DFT results

r²SCAN+rVV10 predicts that LiBO<sub>2</sub> (lithium metaborate) [P2<sub>1</sub>, #4] has a shear modulus of 38 GPa and a Young's modulus of 96 GPa. r2SCAN predicts that AgBiEu [P6<sub>3</sub>mc, #186] has a shear modulus of 26 GPa and a Young's modulus of 65 GPa. r2SCAN gives B<sub>2</sub>KO<sub>6</sub>Sb [R-3c, #167] a shear modulus of 38 GPa and a Young's modulus of 95 GPa. PBE predicts that BDyNi<sub>4</sub> [P6/mmm, #191] has a shear modulus of 78 GPa and a Young's modulus of 201 GPa. r2SCAN predicts that NiPZr [P6<sub>3</sub>/mmc, #194] has a shear modulus of 103 GPa and a Young's modulus of 261 GPa. r2SCAN predicts that Fe<sub>2</sub>SiV [Fm-3m, #225] has a shear modulus of 131.3 GPa and a Young's modulus of 326 GPa. r2SCAN gives CuLaP [P6<sub>3</sub>/mmc, #194] a shear modulus of 68 GPa and a Young's modulus of 166 GPa. r2SCAN predicts that C<sub>5</sub>Ti<sub>2</sub>W<sub>3</sub> [P-6m2, #187] (ISPIN = 1) has a shear modulus of 247 GPa and a Young's modulus of 599 GPa. r2SCAN gives Ca2(CN2)Cl2 [C2/m] a shear modulus of 25 GPa and a Young's modulus of 64 GPa. r2SCAN gives NiSiV [Pnma, #62] (ISPIN = 1) a shear modulus of 99 GPa and a Young's modulus of 258 GPa. r2SCAN predicts that FePrRu<sub>3</sub>Si<sub>4</sub> [I4/mmm, #139] has a shear modulus of 98.3 GPa and a Young's modulus of 246 GPa. r2SCAN gives filled skutterudite Fe<sub>4</sub>P<sub>12</sub>Th a shear modulus of 150.6 GPa and a Young's modulus of 349 GPa. r2SCAN predicts that B<sub>3</sub>BeIrW [Pmc2<sub>1</sub>, #26] has a shear modulus of 188.8 GPa and a Young's modulus of 459 GPa. r²SCAN+rVV10 gives Na3WO3F3 [R3] a shear modulus of 29 GPa and a Young's modulus of 73 GPa. r2SCAN gives La2Pt7 [R-3m] (no spin) a shear modulus of 62 GPa and a Young's modulus of 166 GPa. r²SCAN+rVV10 predicts that AuBa<sub>2</sub>Bi [Fm-3m, #225] has a shear modulus of 17 GPa and a Young's modulus of 45 GPa.